Calculated properties

compound  system  method  work function φ [eV]
E-phase NiTiSi  (100) surface plane, 9.1-Å-thick slab  PBEsol  4.8